Simulation summary

diamond cubic silicon, interstitial Ta (Ta_i), charge +1, spin 1, about C3v symmetry, nucleus: Si with 4 Si at 2.33 to 2.46 Å and 1 Ta at 2.44 Å, 2.44 Å from the atom with the most spin; DD-PBE0 on HSE06 geometries (remark: the ground state is unsure; sensitive to the k-mesh); Voronoi atomic spin population ρ 0.044 electrons
beta-Si3N4 [P63/m], vacancy of N next to a vacancy of Si, charge 0, spin 1/2, on the N site with 3 Si at a mean 1.73 Å, about Cs symmetry, nucleus: Si with 4 N at 1.70 to 1.77 Å, 3.41 Å from the atom with the most spin, mean of 2 alike; PBEsol on HSE06 geometries; Voronoi atomic spin population ρ 0.001 electrons
α-quartz SiO2 [P3221], Ga on Si's site next to P on Si's site, charge -1, spin 1/2, about C1 symmetry, nucleus: P with 4 O at 1.54 to 1.70 Å, part of the defect and with the most spin; r2SCAN on HSE06 geometries (remark: this charge is never the stable one); Voronoi atomic spin population ρ 0.523 electrons
zircon-type hafnium silicate, substitutional Al on the Si site (Al_Si), charge 0, spin 1/2, about Cs symmetry, nucleus: Hf with 8 O at 2.09 to 2.35 Å, 2.35 Å from the atom with the most spin; hybrid DFT (HSE06) (remark: a lower, rearranged state exists); Voronoi atomic spin population ρ -0.009 electrons; local p-channel spin population (PAW-sphere projection) -0.001 electrons; integrated d spin density inside the atomic PAW sphere -0.008 electrons